{"compound": "a-InGaZnO4 (low density, 5.53 g/cc)", "system": "Zn atom (bonded to 4 O and 1 H; to 5 O without the defect; 1.84 Å from the defect) at an O vacancy holding one H (charge -1; as H on metal; the missing O was bonded to 1 In, 1 Ga and 1 Zn; nearest metals Ga at 1.8 Å, Zn at 1.9 Å, In at 2.6 Å, Ga at 2.8 Å and Ga at 3.4 Å)", "method": "HSE06 on r²SCAN geometries", "remark": "such values missed their lab check; a learned potential made the glass; metals trap two of the electrons, and in HSE06 such forms are almost never as stable as charge +1", "C_Q (e²qQ/h) of ⁶⁷Zn [MHz]": 23.3}